C5 Mo2 Si2 Ti1 (P3m1) / MACE-MPA-0 (machine-learned potential) / heat of formation: 0.07 eV/atom
Hg1 La1 O1 Sb1 (P4/nmm) / HSE06 / heat of formation: -1.71 eV/atom
MnAgAu2S4 (I-42m) / r2SCAN / heat of formation: -0.19 eV/atom
C1 Ga1 La3 (Pm-3m) / PET-OMat-S (machine-learned potential) / heat of formation: -0.29 eV/atom
Al1 Cu1 Sr2 (R3m) / PBEsol / heat of formation: -0.11 eV/atom
C2 Ga1 Nb3 (P6<sub>3</sub>/mmc) / rVV10 / heat of formation: -0.56 eV/atom
CaTiPt2Sn (I-4m2) / LDA / heat of formation: -0.82 eV/atom
Ga2 Mg1 O6 Sn1 (R3) / WC / heat of formation: -2.03 eV/atom
Al6 As2 P1 Sb3 (P3m1) / HSE06 (remark: doubtful: it includes the strain energy of another functional's geometry) / heat of formation: -0.42 eV/atom
GaB3N2Sb2 (Imm2) / PET-OMat-S (machine-learned potential) (remark: doubtful: it includes the strain energy of another functional's geometry) / heat of formation: 0.45 eV/atom
V2Re (P-3m1) / LDA / heat of formation: -0.31 eV/atom
As3 Cs1 Mg2 Zn2 (Pmmm) / PBEsol / heat of formation: -0.48 eV/atom
Al1 Au1 Mn1 Ru1 (F-43m) / PBEsol / heat of formation: -0.18 eV/atom
Sc1 Ta1 Y1 (I4mm) / HSE06 (remark: doubtful: it includes the strain energy of another functional's geometry) / heat of formation: 0.25 eV/atom
Cd2Hg3SSeTe3 (Cm) / MS-PBEl (remark: doubtful: it includes the strain energy of another functional's geometry) / heat of formation: -0.31 eV/atom
Tl2ZnGeS4 (I-42m) / PBEsol / heat of formation: -0.49 eV/atom